With r2SCAN, we obtain for the Va(Mg)-Ti(Mg) complex in periclase (MgO) (lowest-energy configuration for each charge state) (remark: the supercell may bias an open shell's anisotropy; not checked against measurements) a lowest principal value of the defect elastic dipole, q = -1, Fermi energy at the valence-band maximum (expansion positive) of 2.0 eV, a middle of the three eigenvalues of the elastic dipole P, charge state q = -1, Fermi level pinned at the VBM, P > 0 for expansion of 2.6 eV and a P_max(q = -1, E_F = E_VBM), largest eigenvalue of the elastic dipole tensor (positive = expansion) of 4.5 eV.